Computed values

PbSe5Sn4 [I4/mmm], uniaxial [100] strain of +2.4% by LAK -> calculated smallest direct gap 0.541 eV
Sc3Ga2Al3N8 [P3m1] by RPBE -> mean electron mass 0.29 electron masses